Calculated properties

* MoAlSi (P3_112), gap: HSE06, wavelength: 365, period: 100, width: 30, height: 150: PBEsol, with independent particles film RI at 365 nm 4.02, imaginary refractive index k of the film at 365 nm 2.40
* 3R-molybdenum disulphide (R3m), gap: G0W0, wavelength: 365, period: 100, width: 30, height: 150: r2SCAN with the gap of G0W0@r2SCAN, with independent particles film RI at 365 nm 3.84, imaginary refractive index k of the film at 365 nm 2.31
* IrV7O16 (Cmmm), gap: HSE06, wavelength: 365, period: 100, width: 30, height: 250: r2SCAN+U, with independent particles film RI at 365 nm 3.07, imaginary refractive index k of the film at 365 nm 1.24
* Mo2CuAl5 (P-4m2), gap: HSE06, wavelength: 365, period: 100, width: 30, height: 150: r2SCAN, with independent particles film RI at 365 nm 3.82, imaginary refractive index k of the film at 365 nm 2.70
* Re3CoIr (Cmcm), gap: HSE06, wavelength: 365, period: 100, width: 30, height: 150: r2SCAN, with independent particles film RI at 365 nm 3.79, imaginary refractive index k of the film at 365 nm 3.92
* La6Al6Sn36Sb11 (P-3m1), gap: HSE06, wavelength: 365, period: 100, width: 30, height: 150: r2SCAN, with independent particles film RI at 365 nm 3.58, imaginary refractive index k of the film at 365 nm 2.97
* AgCuO2 (C2/m), gap: HSE06, wavelength: 365, period: 100, width: 30, height: 150: r2SCAN with the gap of HSE06, with independent particles film RI at 365 nm 2.62, imaginary refractive index k of the film at 365 nm 1.41
* Fe2RuTe3Se3 (Pmn21), gap: HSE06, wavelength: 365, period: 100, width: 27, height: 150: r2SCAN+rVV10 with the gap of HSE06, with independent particles film RI at 365 nm 4.01, imaginary refractive index k of the film at 365 nm 2.50
* Bi2CoPdO5 (P2/m), gap: HSE06, wavelength: 365, period: 100, width: 30, height: 150: r2SCAN+U with the gap of HSE06, with independent particles film RI at 365 nm 2.98, imaginary refractive index k of the film at 365 nm 0.49
* SnGe6Si (I-42m), gap: own, wavelength: 365, period: 100, width: 30, height: 150: r2SCAN, with independent particles film RI at 365 nm 4.23, imaginary refractive index k of the film at 365 nm 2.44
* MgV2Pt3Ge3 (Imm2), gap: HSE06, wavelength: 365, period: 100, width: 30, height: 150: r2SCAN with the gap of HSE06, with independent particles film RI at 365 nm 3.69, imaginary refractive index k of the film at 365 nm 3.02
* Zr2Ir2GeTe (P-4m2), gap: HSE06, wavelength: 365, period: 100, width: 30, height: 150: PBEsol with the gap of HSE06, with independent particles film RI at 365 nm 4.87, imaginary refractive index k of the film at 365 nm 2.12
* WGeSi (P4/nmm), gap: HSE06, wavelength: 365, period: 100, width: 30, height: 150: PBEsol, with independent particles film RI at 365 nm 4.38, imaginary refractive index k of the film at 365 nm 3.14
* CuGe3Si (P-3m1), gap: HSE06, wavelength: 365, period: 100, width: 30, height: 150: r2SCAN, with independent particles film RI at 365 nm 3.73, imaginary refractive index k of the film at 365 nm 2.10